Computed values

crystal, symmetry, system, functional, result
Pd3S, Cmcm, "+3% uniaxial strain along [100], other dimensions held", r2SCAN, "near-Fermi-level density of states (DOS, window half-width ≈ 0.2 eV) 0.377 states/eV per atom; strain energy 9.576 meV atom⁻¹; stress along the uniaxial loading direction (positive for tension) 6.063 GPa"
Ta4IrZn3, Pmmm, -, HSE06, "near-Fermi-level density of states (DOS, window half-width ≈ 0.2 eV) 0.361 states/eV per atom; modulus of rigidity (Hill average) 79.35 GPa; modulus of elasticity (Hill average) 209.1 GPa; Poisson's ratio from the Hill-averaged bulk and shear moduli 0.318; aggregate compressional wave velocity V_P 4.520 km/s; shear sound speed (polycrystalline) 2.337 km/s"
TiMo2Al2, P4/mbm, "(110) in-plane biaxial strain of -3.6%, no out-of-plane cell relaxation", HSE06, "near-Fermi-level density of states (DOS, window half-width ≈ 0.2 eV) 0.173 states/eV per atom; strain energy 61.81 meV atom⁻¹; average in-plane normal stress (+ tensile, − compressive) -19.54 GPa"
Zr3SSe3Te2, P3m1, -, r2SCAN+D3(BJ), "near-Fermi-level density of states (DOS, window half-width ≈ 0.2 eV) 0.181 states/eV per atom"
V5MnOs4, P4/mmm, -, OFR2, "near-Fermi-level density of states (DOS, window half-width ≈ 0.2 eV) 1.169 states/eV per atom"
Pd5Mn2Sb, I4/mmm, -, PBEsol, "near-Fermi-level density of states (DOS, window half-width ≈ 0.2 eV) 0.414 states/eV per atom; maximum local spin moment 3.696 μB"
ZrNi7, P-6m2, lattice fixed to that of NbNi7, GAM, "near-Fermi-level density of states (DOS, window half-width ≈ 0.2 eV) 1.403 states/eV per atom; spin polarization ratio near the Fermi energy -67.01 %; maximum local spin moment 0.609 μB"
WPt3, R-3m, -, r2SCAN, "near-Fermi-level density of states (DOS, window half-width ≈ 0.2 eV) 0.726 states/eV per atom; modulus of rigidity (Hill average) 72.30 GPa; modulus of elasticity (Hill average) 199.6 GPa; elastic stiffness coefficient c11 395.8 GPa; elastic stiffness coefficient c12 283.2 GPa; elastic stiffness coefficient c13 169.6 GPa"